First-principles data

crystal  system  method  remark  result
Cl-terminated Si(100)-(2×1) (one Cl per dimer atom)  etch step (*Si)2(*SiCl)Si• + CF4(g) → (*Si)2(*SiCl)SiF + CF3(g) (the dangling bond taking F from CF4), 1.18 nm² cell  r2SCAN+rVV10  its k-points omit Γ, so the gap may be too wide  lowest unoccupied energy level of the slab relative to vacuum after the reaction step and removal of any gaseous product -4.77 eV
α-cristobalite SiO$_2$(101) surface with 4.9 single silanol groups/nm²  reaction O-SiH(NMe2)2* + NH2 → O-SiH(NMe2)(NMeCH2)* + NH3 (hydrogen abstraction by a radical; following O-H* + SiH(NMe2)3 → O-SiH(NMe2)2* + HNMe2; the grafted Si is bonded to one O of the surface), 1.63 nm² cell  HSE06-D3(BJ)//r2SCAN+rVV10  -  energy of the slab's lowest unoccupied state relative to the vacuum level after reaction and removal of any gas-phase product -1.15 eV